* WSi [P4/nmm], (001) surface: r2SCAN meta-GGA work function 4.2 eV
* hexagonal Mn$_2$Co$_3$Si [P6$_3$/mmc], (10$\bar{1}$2)-oriented surface: r2SCAN meta-GGA work function 4.1 eV